First-principles data

Q: What does r2SCAN+rVV10 give for anatase-phase TiO<sub>2</sub> with 1 Dy substituted for Ti and 1 H inserted interstitially in a cell of 16 formula units (cell relaxed to zero stress, most favorable configuration found, in space group Pm) (remark: not checked against measurements)?
A: The shortest unit-cell edge is 3.795 Å, the intermediate lattice parameter is 3.799 Å, the longest lattice parameter is 9.723 Å, the V/f.u. is 35.04 Å^3 and the maximum atomic offset with respect to the ideal structure is 0.56 Å.

Task: estimate the r2SCAN+rVV10 result for anatase-type TiO<sub>2</sub> with Ti-site co-doping by 1 Sr and 2 Ta per 16 formula units (energetically preferred among sampled configurations, mechanically free, C2 structure) (remark: not checked against measurements).
Answer: shortest unit-cell edge 3.793 Å, intermediate lattice parameter 3.793 Å, longest lattice parameter 10.101 Å, V/f.u. 36.34 Å^3 and maximum atomic offset with respect to the ideal structure 0.72 Å